| Compound | Symmetry | System | Method | Remark | Result |
|---|---|---|---|---|---|
| beta-gallium sesquioxide | - | C replacing O (CO), O site with 3 Ga ligands, mean bond length 1.87 Å, net spin moment 1 μB when the charge is +5 and 0 μB when it is +4 | hybrid DFT (HSE06) | it has rearranged away from the named sites; the same atoms are lower as another defect; an unsure charge correction; one vibration describes it poorly; the host also self-traps holes; such barriers missed their lab check, and real ones can be far lower | classical capture barrier from the configuration-coordinate curves (hole capture at charge +4) 0.19 eV; Marcus capture barrier (hole capture at charge +4) 0.22 eV |
| the aqueous equilibrium [Co(NH2OH)(H2O)5]²⁺ + NH2OH ⇌ [Co(NH2OH)2(H2O)4]²⁺ + H2O | - | ligand, in any protonation state: hydroxylamine | ωB97M-V/SMD//B3LYP-D4 with no outer waters | this method missed its lab check; the method's mean absolute error on like measurements is 8.1 log units | log10 of the binding constant at 25 °C 3.2; standard Gibbs energy of reaction at 25 °C -18.5 kJ/mol |
| amorphous InGaZnO4 (cooled at 270 K/ps) | - | O atom (bonded to 1 In, 1 Ga and 2 Zn; 2.76 Å from the defect) at an O vacancy holding one H (charge -1; as H on metal; the missing O was bonded to 1 In, 1 Ga and 2 Zn; nearest metals Ga at 1.9 Å, Zn at 2.1 Å, In at 2.3 Å, Ga at 2.4 Å and Zn at 2.5 Å) | DFT (r2SCAN) | not checked against measurements; a learned potential made the glass; metals trap two of the electrons, and in HSE06 such forms are almost never as stable as charge +1; without the cell's charged background, about 0.2 eV higher per unit of positive charge; with the core hole its sign may differ | initial-state O 1s binding-energy shift (relative to its element's mean in the defect-free film) -0.09 eV; initial-state O 1s binding-energy shift (relative to the same atom without the defect) 0.03 eV |
| isolated neutral O–Ag diatomic system | - | lowest-lying state found, central collision (b = 0), energy in the centre-of-mass frame | scalar-relativistic CCSD(T) | not checked against measurements | distance of closest approach (at 1 eV) 1.546 Å; distance of closest approach (at 3 eV) 1.460 Å; distance of closest approach (at 10 eV) 1.298 Å; distance of closest approach (at 30 eV) 1.103 Å; distance of closest approach (at 100 eV) 0.862 Å; distance of closest approach (at 300 eV) 0.655 Å |
| GaN | P63mc | Ge on N's site at the I2 stacking fault on (0001), charge -1 | PBEsol on r2SCAN geometries | not checked against measurements | segregation energy (on the site nearest the fault plane, negative if bound, from the side of the polar fault on which the guest's energy is lower) -0.001 eV; segregation energy (on the lowest site near the fault, negative if bound, from the side of the polar fault on which the guest's energy is lower) -0.031 eV |
| freestanding (-111)-oriented monoclinic ZrO2 (P21/c) thin film with a thickness of 2 cation layers | - | uncapped, lattice free to relax in plane, pre-relaxation areas | r2SCAN on r2SCAN+rVV10 geometries | not checked against measurements | surface energy (mean of both faces) 1.05 J/m²; energy relative to the bulk monoclinic (P21/c) phase 727.8 meV per cation; magnitude of the difference between its faces' vacuum levels 0.00 eV |
| amorphous 2:3:1 indium-gallium-zinc oxide | - | In atom (neighbours O at 2.10, 2.17, 2.23 and 2.36 Å; H at 1.80 Å; nearest metal Ga at 3.17 Å; 1.8 Å from the defect) at an O vacancy holding one H (charge 0; as H on metal; the missing O was bonded to 1 In, 1 Ga and 1 Zn; nearest metals In at 1.9 Å, Zn at 2.1 Å, Ga at 2.3 Å, In at 3.3 Å and In at 3.4 Å) | DFT (r2SCAN) | not checked against measurements; a learned potential made the glass; it may ionize in a larger cell; this method's Ga and In couplings were 30 to 70% too small in two measured radicals; the isotropic part lacks core polarization; this form is never the stable one in HSE06 | isotropic ¹¹⁵In hyperfine coupling -340 MHz; principal ¹¹⁵In hyperfine value (smallest in size) -312 MHz; principal ¹¹⁵In hyperfine value (middle in size) -351 MHz; principal ¹¹⁵In hyperfine value (largest in size) -358 MHz |
| Cl/Ir(111) with 15.7 Cl atoms nm⁻² adsorbed on the originally clean surface | - | reaction Cl(g) → Cl(surface), lateral cell area of 0.76 nm² | RPBE//r2SCAN+rVV10 | r2SCAN+rVV10 missed its lab check; a rebuilt layer, which a real surface needn't reach | mean reaction energy (from zero up to this coverage) -1.96 eV |
| unsupported 4-cation-layer slab model of the rutile (P42/mnm) GeO2 (100) surface | - | clean slab | one-shot HSE06 on r2SCAN+rVV10 orbitals and geometries | this method missed its lab check; the k-mesh can miss a band edge | ionisation energy (from the bulk band edge, mean of both faces) 9.48 eV |
| a-Ta2O5 (4.7 OH/nm²) | - | reaction O-H* + Ru(EtCp)(NC4H4) → O-Ru(EtCp)* + pyrrole (Ru(EtCp)(NC4H4) = (ethylcyclopentadienyl)(pyrrolyl)ruthenium), lateral cell area: 1.27 nm² | ωB97M-V//r2SCAN+rVV10 | not checked against measurements; one patch of a glass that a learned potential made; the slab has a lower form | reaction energy (from the separated reactants to the adsorbed products) -0.96 eV; reaction energy (from the separated reactants to the separated products) 0.03 eV; reaction energy (from the separated reactants to the separated products, with the surface annealed) -0.26 eV; desorption energy of the gaseous product 0.99 eV |
| BMe3 adsorbed on Si(100)-(2×1), with one OH and one H on each dimer, and every OH on the same side of the row | - | coverage 0.85 per nm², intact | r2SCAN+rVV10 | not checked against measurements | adsorption energy (negative if bound) -0.51 eV |
| clean RuAl(110) surface | - | C atom (in C4H12N2Si; bonded to 3 H and N; one of 4 alike) of reacted SiH2(NMe2)2 (split into C4H12N2Si (on Al and Ru) and 2 × H (on Ru)), coverage 1.00 × 10¹⁴ cm⁻² | PBEsol ΔSCF on r2SCAN+rVV10 geometries | its lab check passed, but had no case like this; other products may be lower; the hole is probably overscreened in this small cell; a charge-transfer final state, so the main line may lie higher | core-level C 1s binding energy (from the Fermi level, calibrated to one measured line) 285.74 eV |